Task: estimate the r2SCAN meta-GGA result for CsBeAs in P-6m2 (remark: without LO-TO splitting).
Answer: highest zone-center phonon 512 cm-1

Task: estimate the r2SCAN meta-GGA result for Pt4Pd6LiAu in I4/mmm, no. 139 (remark: without LO-TO splitting).
Answer: highest zone-center phonon 324 cm-1

Q: What does DFT-LDA give for Zn2Al2S2Se3 in P-3m1, no. 164 (remark: without LO-TO splitting)?
A: The highest zone-center phonon is 559 cm-1.

Task: estimate the PET-OMAD-S+D3(BJ) (machine-learned potential) result for ordered InSe0.25S0.75 in Cm, no. 8 ((100)-plane biaxial strain: +1%) (remark: without LO-TO splitting).
Answer: highest zone-center phonon 302 cm-1

Task: estimate the r2SCAN+rVV10 result for NiC2N2SeS in Cm, no. 8 (-1.5% uniaxial deformation along [010]) (remark: without LO-TO splitting).
Answer: highest zone-center phonon 2195 cm-1

Q: What does GGA-PBEsol give for Mg3Y6Cu2Ni in Cmmm (remark: without LO-TO splitting)?
A: The highest zone-center phonon is 222 cm-1.

Q: What does r2SCAN meta-GGA give for CsRbLu2O4 in P-6m2, no. 187 (remark: without LO-TO splitting)?
A: The highest zone-center phonon is 492 cm-1.

Task: estimate the PET-OMat-S (machine-learned potential) result for Si6MoWCo4 in I4/mmm, no. 139 (remark: without LO-TO splitting).
Answer: highest zone-center phonon 358 cm-1

Q: What does r2SCAN meta-GGA give for Ta4Cr in R-3m, no. 166 (cell parameters taken from V4Cr) (remark: without LO-TO splitting)?
A: The highest zone-center phonon is 344 cm-1.

Task: estimate the r2SCAN meta-GGA result for Mg3BN3 in P4/mmm (-1.2% uniaxial strain along [110]) (remark: without LO-TO splitting).
Answer: highest zone-center phonon 1779 cm-1

Task: estimate the HSE06 hybrid DFT result for Cu6SnWSe4S4 in Imm2, no. 44 (remark: without LO-TO splitting).
Answer: highest zone-center phonon 442 cm-1

Task: estimate the r2SCAN meta-GGA result for LiTiTe2 in P-3m1, no. 164 (remark: without LO-TO splitting).
Answer: highest zone-center phonon 282 cm-1

Task: estimate the PET-OMat-S (machine-learned potential) result for TiCrSe2 in P-31m, no. 162 (remark: doubtful: it relaxed to a cell whose proportions differ from the given one's by over 8%; without LO-TO splitting).
Answer: highest zone-center phonon 235 cm-1

Q: What does DFT-LDA give for Zr2S in P63/mmc, no. 194 (-0.75% uniaxial deformation along [0001]) (remark: without LO-TO splitting)?
A: The highest zone-center phonon is 340 cm-1.

Task: estimate the GGA-PBEsol result for Ir2Rh3Al5 in P4/mmm (remark: without LO-TO splitting).
Answer: highest zone-center phonon 422 cm-1

Q: What does r2SCAN meta-GGA give for VMnIrNi in Pmmm (+1% uniaxial strain along [100]) (remark: doubtful; without LO-TO splitting)?
A: The highest zone-center phonon is 279 cm-1.